Relaxed structures from a DFT study of HCOO adsorbed on Ru(0001) precovered with 5.9 CH3 per nm²

They can include metastable forms and reference structures, such as a clean host or a free molecule. Learned potentials proposed many of the starting structures, and made any amorphous part.

A slab (C7H19O2Ru64), relaxed in rev-vdW-DF2 with the first 32 atoms held:
92
Lattice="10.8425 0 0 -5.4212 9.3898 0 0 0 22.5" pbc="T T F"
Ru 0 1.565 6
Ru 2.711 1.565 6
Ru 5.421 1.565 6
Ru 8.132 1.565 6
Ru -1.355 3.912 6
Ru 1.355 3.912 6
Ru 4.066 3.912 6
Ru 6.777 3.912 6
Ru -2.711 6.26 6
Ru 0 6.26 6
Ru 2.711 6.26 6
Ru 5.421 6.26 6
Ru -4.066 8.607 6
Ru -1.355 8.607 6
Ru 1.355 8.607 6
Ru 4.066 8.607 6
Ru 1.355 0.783 8.138
Ru 4.066 0.783 8.138
Ru 6.777 0.783 8.138
Ru 9.487 0.783 8.138
Ru 0 3.13 8.138
Ru 2.711 3.13 8.138
Ru 5.421 3.13 8.138
Ru 8.132 3.13 8.138
Ru -1.355 5.477 8.138
Ru 1.355 5.477 8.138
Ru 4.066 5.477 8.138
Ru 6.777 5.477 8.138
Ru -2.711 7.825 8.138
Ru 0 7.825 8.138
Ru 2.711 7.825 8.138
Ru 5.421 7.825 8.138
Ru 0.011 1.564 10.278
Ru 2.717 1.559 10.269
Ru 5.422 1.573 10.259
Ru 8.136 1.563 10.254
Ru -1.337 3.908 10.268
Ru 1.346 3.91 10.273
Ru 4.088 3.905 10.267
Ru 6.773 3.899 10.269
Ru -2.706 6.263 10.262
Ru 0.011 6.265 10.253
Ru 2.713 6.257 10.262
Ru 5.423 6.268 10.261
Ru -4.073 8.603 10.278
Ru -1.344 8.602 10.254
Ru 1.353 8.591 10.274
Ru 4.086 8.596 10.268
Ru 4.081 0.744 12.324
Ru 6.807 0.766 12.313
Ru 9.446 0.758 12.313
Ru 2.731 3.178 12.303
Ru 8.142 3.176 12.316
Ru -1.383 5.462 12.318
Ru 1.389 5.472 12.335
Ru 4.035 5.467 12.319
Ru 6.813 5.46 12.316
Ru -2.68 7.849 12.331
Ru 2.711 7.864 12.333
Ru 1.354 0.804 12.355
Ru -0.003 3.106 12.358
Ru 5.427 3.09 12.38
Ru -0.034 7.823 12.352
Ru 5.438 7.778 12.382
C 8.107 0.009 14.049
C -2.644 4.691 14.042
C 2.682 4.726 14.04
C -1.381 8.618 14.067
H 4.038 0.266 14.486
H 7.212 0.509 14.496
H 9.002 0.533 14.473
O 1.347 1.078 14.476
O 0.05 2.942 14.482
C 5.413 2.975 14.528
H 2.698 3.687 14.453
H 8.239 3.652 14.461
H -1.734 5.201 14.46
H 1.77 5.217 14.474
H 3.565 5.243 14.488
H 7.31 5.182 14.503
C 5.509 7.601 14.527
H -2.288 8.127 14.502
H -0.495 8.094 14.512
H 2.705 8.362 14.476
H 4.528 2.441 14.909
H 6.308 2.469 14.919
H 5.397 3.999 14.936
H 4.68 6.993 14.92
H 6.452 7.164 14.892
H 5.436 8.618 14.933
C 0.715 2.018 15.041
H 0.747 2.035 16.149

A slab (C7H19O2Ru64), relaxed in rev-vdW-DF2 with the first 32 atoms held:
92
Lattice="10.8425 0 0 -5.4212 9.3898 0 0 0 22.5" pbc="T T F"
Ru 0 1.565 6
Ru 2.711 1.565 6
Ru 5.421 1.565 6
Ru 8.132 1.565 6
Ru -1.355 3.912 6
Ru 1.355 3.912 6
Ru 4.066 3.912 6
Ru 6.777 3.912 6
Ru -2.711 6.26 6
Ru 0 6.26 6
Ru 2.711 6.26 6
Ru 5.421 6.26 6
Ru -4.066 8.607 6
Ru -1.355 8.607 6
Ru 1.355 8.607 6
Ru 4.066 8.607 6
Ru 1.355 0.783 8.138
Ru 4.066 0.783 8.138
Ru 6.777 0.783 8.138
Ru 9.487 0.783 8.138
Ru 0 3.13 8.138
Ru 2.711 3.13 8.138
Ru 5.421 3.13 8.138
Ru 8.132 3.13 8.138
Ru -1.355 5.477 8.138
Ru 1.355 5.477 8.138
Ru 4.066 5.477 8.138
Ru 6.777 5.477 8.138
Ru -2.711 7.825 8.138
Ru 0 7.825 8.138
Ru 2.711 7.825 8.138
Ru 5.421 7.825 8.138
Ru -1.343 8.607 10.25
Ru 0.006 1.563 10.274
Ru 2.716 1.561 10.272
Ru 5.427 1.567 10.258
Ru 8.135 1.561 10.258
Ru -1.341 3.906 10.267
Ru 1.351 3.912 10.273
Ru 4.074 3.911 10.25
Ru 6.784 3.896 10.27
Ru -2.71 6.263 10.26
Ru 0.024 6.255 10.27
Ru 2.716 6.25 10.267
Ru 5.422 6.268 10.262
Ru -4.069 8.604 10.272
Ru 1.351 8.599 10.267
Ru 4.088 8.604 10.266
Ru 1.352 0.801 12.347
Ru 4.08 0.753 12.329
Ru 6.81 0.772 12.33
Ru 9.444 0.761 12.318
Ru 5.397 3.127 12.338
Ru 2.758 3.157 12.319
Ru 8.133 3.171 12.326
Ru 4.078 5.438 12.329
Ru -1.389 5.464 12.311
Ru 6.809 5.457 12.312
Ru -0.046 7.834 12.343
Ru -2.677 7.851 12.32
Ru 2.715 7.855 12.311
Ru 0.003 3.109 12.352
Ru 1.352 5.514 12.377
Ru 5.436 7.786 12.371
C 8.111 0.034 14.048
C 4.118 3.861 14.062
C 8.141 4.673 14.053
C -1.417 8.641 14.069
H 3.978 0.302 14.463
H 7.211 0.546 14.484
H 8.998 0.564 14.479
O 1.357 1.06 14.467
O 0.022 2.894 14.47
H 5.011 3.328 14.487
H 3.223 3.355 14.501
H 8.182 3.631 14.472
H 4.139 4.894 14.487
H -1.807 5.194 14.479
H 7.245 5.156 14.51
C 1.22 5.762 14.515
C 5.442 7.585 14.512
H -2.35 8.167 14.473
H 2.709 8.392 14.478
H -0.56 8.134 14.567
H 1.193 6.812 14.847
H 0.326 5.251 14.894
H 4.573 7.014 14.876
H 6.354 7.1 14.893
H 5.405 8.599 14.931
C 0.705 1.988 15.031
H 2.1 5.29 14.978
H 0.733 2.007 16.139

A slab (C7H19O2Ru64), relaxed in rev-vdW-DF2 with the first 32 atoms held:
92
Lattice="10.8425 0 0 -5.4212 9.3898 0 0 0 22.5" pbc="T T F"
Ru 0 1.565 6
Ru 2.711 1.565 6
Ru 5.421 1.565 6
Ru 8.132 1.565 6
Ru -1.355 3.912 6
Ru 1.355 3.912 6
Ru 4.066 3.912 6
Ru 6.777 3.912 6
Ru -2.711 6.26 6
Ru 0 6.26 6
Ru 2.711 6.26 6
Ru 5.421 6.26 6
Ru -4.066 8.607 6
Ru -1.355 8.607 6
Ru 1.355 8.607 6
Ru 4.066 8.607 6
Ru 1.355 0.783 8.138
Ru 4.066 0.783 8.138
Ru 6.777 0.783 8.138
Ru 9.487 0.783 8.138
Ru 0 3.13 8.138
Ru 2.711 3.13 8.138
Ru 5.421 3.13 8.138
Ru 8.132 3.13 8.138
Ru -1.355 5.477 8.138
Ru 1.355 5.477 8.138
Ru 4.066 5.477 8.138
Ru 6.777 5.477 8.138
Ru -2.711 7.825 8.138
Ru 0 7.825 8.138
Ru 2.711 7.825 8.138
Ru 5.421 7.825 8.138
Ru 2.718 1.545 10.276
Ru 0.015 1.564 10.279
Ru 5.411 1.557 10.26
Ru 8.142 1.569 10.264
Ru -1.344 3.905 10.263
Ru 1.347 3.913 10.274
Ru 4.077 3.902 10.262
Ru 6.788 3.908 10.253
Ru -2.712 6.257 10.266
Ru 0.011 6.256 10.26
Ru 2.711 6.26 10.261
Ru 5.43 6.274 10.265
Ru -4.071 8.615 10.277
Ru -1.345 8.618 10.273
Ru 1.357 8.598 10.259
Ru 4.083 8.593 10.265
Ru 6.804 0.758 12.31
Ru 9.452 0.752 12.309
Ru -0.019 3.128 12.345
Ru 5.472 3.139 12.326
Ru 2.732 3.163 12.3
Ru 8.113 3.156 12.33
Ru 6.765 5.431 12.33
Ru -1.348 5.52 12.316
Ru 1.403 5.466 12.342
Ru 4.039 5.46 12.312
Ru -2.679 7.808 12.319
Ru -0.027 7.787 12.337
Ru 2.704 7.865 12.334
Ru 1.34 0.807 12.373
Ru 4.099 0.809 12.38
Ru 5.439 7.779 12.377
C 8.126 0.009 14.049
C 6.812 3.872 14.081
C 2.717 4.689 14.054
C -1.35 6.997 14.052
H 7.254 0.543 14.498
H 9.042 0.509 14.458
C 4.221 0.919 14.525
O 1.172 1.081 14.483
O -0.005 3.021 14.47
H 5.941 3.33 14.522
H 7.73 3.361 14.481
H 2.715 3.643 14.453
H 6.81 4.89 14.535
H 1.809 5.181 14.493
H 3.602 5.192 14.512
H -1.354 5.967 14.495
H -2.243 7.53 14.469
H -0.455 7.512 14.49
C 5.514 7.539 14.515
H 2.701 8.368 14.49
H 3.355 0.377 14.928
H 5.145 0.461 14.909
H 4.174 1.954 14.898
H 4.617 7.033 14.902
H 6.395 6.981 14.868
H 5.572 8.551 14.938
C 0.59 2.056 15.04
H 0.598 2.067 16.148

A slab (C7H19O2Ru64), relaxed in rev-vdW-DF2 with the first 32 atoms held:
92
Lattice="10.8425 0 0 -5.4212 9.3898 0 0 0 22.5" pbc="T T F"
Ru 0 1.565 6
Ru 2.711 1.565 6
Ru 5.421 1.565 6
Ru 8.132 1.565 6
Ru -1.355 3.912 6
Ru 1.355 3.912 6
Ru 4.066 3.912 6
Ru 6.777 3.912 6
Ru -2.711 6.26 6
Ru 0 6.26 6
Ru 2.711 6.26 6
Ru 5.421 6.26 6
Ru -4.066 8.607 6
Ru -1.355 8.607 6
Ru 1.355 8.607 6
Ru 4.066 8.607 6
Ru 1.355 0.783 8.138
Ru 4.066 0.783 8.138
Ru 6.777 0.783 8.138
Ru 9.487 0.783 8.138
Ru 0 3.13 8.138
Ru 2.711 3.13 8.138
Ru 5.421 3.13 8.138
Ru 8.132 3.13 8.138
Ru -1.355 5.477 8.138
Ru 1.355 5.477 8.138
Ru 4.066 5.477 8.138
Ru 6.777 5.477 8.138
Ru -2.711 7.825 8.138
Ru 0 7.825 8.138
Ru 2.711 7.825 8.138
Ru 5.421 7.825 8.138
Ru 0.006 1.563 10.274
Ru 2.715 1.562 10.272
Ru 5.427 1.567 10.258
Ru 8.135 1.561 10.258
Ru -1.341 3.906 10.267
Ru 1.351 3.912 10.272
Ru 4.074 3.911 10.25
Ru 6.784 3.896 10.271
Ru -2.71 6.263 10.26
Ru 0.024 6.255 10.27
Ru 2.716 6.25 10.267
Ru 5.423 6.269 10.262
Ru -4.069 8.604 10.271
Ru -1.343 8.607 10.25
Ru 1.35 8.599 10.267
Ru 4.088 8.604 10.266
Ru 1.352 0.801 12.346
Ru 4.079 0.754 12.329
Ru 6.81 0.772 12.33
Ru 9.444 0.761 12.319
Ru 5.396 3.127 12.338
Ru 2.758 3.158 12.32
Ru 8.133 3.171 12.327
Ru 4.078 5.439 12.328
Ru -1.388 5.464 12.312
Ru 6.81 5.457 12.312
Ru -0.048 7.834 12.344
Ru -2.678 7.851 12.32
Ru 2.715 7.856 12.31
Ru 0.003 3.108 12.352
Ru 1.354 5.516 12.376
Ru 5.436 7.785 12.371
C 8.108 0.03 14.048
C 4.117 3.862 14.063
C -2.692 4.673 14.053
C -1.427 8.649 14.07
H 3.963 0.313 14.46
H 7.21 0.544 14.483
H 8.997 0.557 14.481
O 1.357 1.058 14.467
O 0.021 2.891 14.471
H 5.007 3.324 14.487
H 3.219 3.366 14.505
H 8.191 3.632 14.472
H 4.149 4.896 14.485
H -1.794 5.192 14.475
H 7.257 5.159 14.513
C 1.234 5.782 14.514
C 5.439 7.581 14.512
H -2.362 8.177 14.472
H 2.702 8.388 14.477
H -0.573 8.148 14.575
H 1.094 6.826 14.835
H 0.403 5.179 14.905
H 4.562 7.023 14.875
H 6.344 7.082 14.892
H 5.417 8.595 14.932
C 0.705 1.985 15.031
H 2.166 5.419 14.972
H 0.734 2.003 16.139
